Calculated properties

rev-vdW-DF2 run on (111) face of bare copper, ordered monolayer of the thiol C11H22S (R-SH → RS* + ½ H2, R = undec-10-enyl), 3.64 molecules per nm², 1 per cell (remark: this kind of calculation missed its lab check; without the metal adatoms that real thiolates bind; such changes were mostly too negative) finished: work function change upon coating = -0.79 eV